Crystal & Space group & Case & Theory & Remark & Result \\
\hline
Sr2RuGaO6 & Fm-3m & - & SevenNet-0 (machine-learned potential) & not the ground state & lowest optical phonon frequency at Γ (imaginary shown as negative) -147.8 cm⁻¹ \\
tetragonal Ba$_4$CaBi$_2$O$_2$ & #123 & - & DFT-PBEsol & - & compression modulus 41 GPa \\
La2InSi & Fm-3m & on the lattice of La2InGa & rMS-RPBEl & - & density of states N(E) averaged over approximately E$_F$ ± 0.2 eV 0.831 states/eV per atom; Fermi-surface average of v$_F$ 4.042 10⁵ m/s \\
hexagonal V$_3$CrB$_8$ & #191 & - & DFT-PBEsol & - & ν (Hill average) 0.179; longitudinal sound speed in the polycrystalline material 10.68 km s⁻¹; v$_t$ (polycrystal) 6.675 km s⁻¹; Debye characteristic temperature from elastic data 1113 K \\
tetragonal MnGaAl$_2$ & #139 & - & DFT-PBEsol & - & lowest optical phonon frequency at Γ (imaginary shown as negative) 174.9 cm⁻¹ \\
Ti2AlCu & P4/mmm & on the lattice of Ti2AlAg & DFT-r2SCAN & - & density of states N(E) averaged over approximately E$_F$ ± 0.2 eV 0.586 states/eV per atom; Fermi-surface average of v$_F$ 4.093 10⁵ m/s; spin polarization near E$_F$ 19.35 %; maximum atom-resolved spin moment 0.837 μ_B \\
Ti2Ag & I4/mmm & -2% uniaxial strain along [100] & PBEsol+DMFT & - & maximum long-time d-shell magnetic moment in the paramagnetic phase 0.112 μ_B; maximum equal-time d-shell moment 1.679 μ_B; quasiparticle mass renormalization 1.187 \\
cubic CrFeCoPb & #216 & - & SCAN & doubtful: it includes the strain energy of another functional's geometry & enthalpy of formation 0.48 eV/atom \\
rhombohedral KLi$_6$AsO$_6$ & #166 & - & DFT-HSE06 & - & theoretical min. direct gap 4.835 eV \\
monoclinic In$_2$BiSbSe$_4$ & #10 & under biaxial strain of -1.6% in the (001) plane & DFT-PBEsol & - & average volume per atom 26.3 Å³/atom \\
rhombohedral AuIrS$_2$ & #166 & - & rSCAN & doubtful: it includes the strain energy of another functional's geometry & enthalpy of formation -0.45 eV/atom \\
tetragonal Sr$_2$GaO$_4$ & #139 & - & SevenNet-0 (machine-learned potential) & - & Voigt–Reuss–Hill shear modulus 42.24 GPa; Young's modulus E in the Hill approximation 112.3 GPa; elastic stiffness c11 153.1 GPa; elastic stiffness c12 74.84 GPa; elastic stiffness c13 86.37 GPa; elastic stiffness c33 196.7 GPa \\
cubic Ni$_2$CuIn & #225 & - & SevenNet-0 (machine-learned potential) & without LO-TO splitting & top zone-centre optical mode 195 cm⁻¹ \\
monoclinic CuZr$_2$ & #12 & at 7.5 GPa & DFT-PBEsol & without LO-TO splitting & top zone-centre optical mode 262 cm⁻¹ \\
Sc3Bi2 & R-3m & - & r2SCAN+rVV10 & - & density of states N(E) averaged over approximately E$_F$ ± 0.2 eV 1.012 states/eV per atom \\
monoclinic MgCuGaSe$_3$ & #8 & - & DFT (LDA) & doubtful: it includes the strain energy of another functional's geometry & enthalpy of formation -0.68 eV/atom \\